{"formula": "N_O-H complex near the a-Al2O3/a-InGa3Zn2O8 interface", "case": "in the amorphous InGa3Zn2O8, 2.5 Å away from interface 1", "xc": "DFT (r2SCAN)", "remark": "one site in one model; the passivant doesn't stay bonded at the defect; this method missed its lab check", "oxygen-hydrogen bond length, charge state +6 [Å]": 0.983, "harmonic O-H stretch frequency at charge +6 [1/cm]": 3310, "anharmonic ν(O-H), q = +6 [1/cm]": 3006, "harmonic O–deuterium stretch wavenumber, q = +6 [1/cm]": 2409, "anharmonic fundamental O–²H stretch wavenumber, charge state +6 [1/cm]": 2249}
{"formula": "N replacing O, with added H, close to the interface of the a-SiO2/a-InGaZnO4 heterostructure, model no. 2", "case": "in the amorphous InGaZnO4, 6.4 Å away from interface 1", "xc": "DFT (r2SCAN)", "remark": "one site in one model; its depth differs with its charge; this method missed its lab check", "oxygen-hydrogen bond length, charge state +5 [Å]": 1.031, "harmonic O-H stretch frequency at charge +5 [1/cm]": 2443, "harmonic O–deuterium stretch wavenumber, q = +5 [1/cm]": 1779, "anharmonic fundamental O–²H stretch wavenumber, charge state +5 [1/cm]": 1373}